Calculations on one impact of a neutral 25 eV Kr atom on Si(100)-(2×1), with one F on each dimer atom (incident along the normal, aimed at a point 0.1 Å from the highest Si atom, on a line that passes 0.59 Å from F 1.5 Å above the top and 0.10 Å from Si at the top, slab at 0 K) with r2SCAN (remark: not checked against measurements; one trajectory, not a mean) yield an E(relaxed slab) + E(departed species at rest) − E(initial slab) − E(free projectile) of 6.60 eV.